DFT results

At the r²SCAN+rVV10 level, antifluorite magnesium silicide (110) deposited on tetragonal silver indium selenide (101) shows a work of separation of 1.02 J/m², a shortest distance across of 2.40 Å and an interface dipole of -0.70 eV. According to r²SCAN+rVV10, R-3c InF3(01-12) on Imma Zn2SnO4(011) [spinel (111)] has a work of separation of 1.95 J/m², a shortest distance across of 1.97 Å and an interface dipole of 0.33 eV. According to r²SCAN+rVV10, cubic cesium hexachloroplumbate(IV) (110) deposited on tetragonal lanthanum oxychloride (001) has a work of separation of 0.12 J/m², a shortest distance across of 3.12 Å and an interface dipole of -0.52 eV. According to r²SCAN+rVV10, Im-3m Ta(100) on P43212 ZnP2(001) (remark: this method failed a lab check: work of separation) has a work of separation of 3.21 J/m². At the r²SCAN+rVV10 level, cubic magnesium selenide (100) deposited on tetragonal AlGaAs2(100) [zincblende (110)] shows a work of separation of 0.73 J/m², a shortest distance across of 2.60 Å and an interface dipole of -1.51 eV. At the r²SCAN+rVV10 level, P63/mmc BN(0001) on R-3c IrF3(0001) shows a work of separation of 0.56 J/m², a shortest distance across of 2.23 Å and an interface dipole of -2.11 eV. At the r²SCAN+rVV10 level, hexagonal Nb4AlC3(0001) deposited on Heusler Co2FeGa(111) shows a work of separation of 4.65 J/m², a shortest distance across of 2.33 Å and a contact potential of 0.13 eV. According to r²SCAN+rVV10, the ruthenium dioxide (101) (rutile structure)–ruthenium aluminide (110) interface (remark: this method failed its lab check) has a work of separation of 3.57 J/m², a work of adhesion (at most twice the metal's surface energy) of 3.57 J/m² and a contact angle of 71 degrees. At the r²SCAN+rVV10 level, Pmc21 ScAlN2(100) [wurtzite (11-20)] on Pmn21 Cu2ZnSiS4(110) shows a work of separation of 1.36 J/m², a shortest distance across of 1.90 Å and an interface dipole of -1.83 eV. According to r²SCAN+rVV10, orthorhombic RuGa2(010) deposited on tetragonal tellurium dioxide (101) has a work of separation of 1.38 J/m², a shortest distance across of 1.90 Å and an interface dipole of 0.25 eV. At the r²SCAN+rVV10 level, hexagonal CaAgP(0001) deposited on antifluorite sodium oxide (111) shows a work of separation of 1.03 J/m², a shortest distance across of 2.13 Å and an interface dipole of 0.89 eV. At the r²SCAN+rVV10 level, C15 YRh2(110) deposited on orthorhombic La4O4Se3(110) (remark: this method failed a lab check: work of separation) shows a work of separation of 2.50 J/m².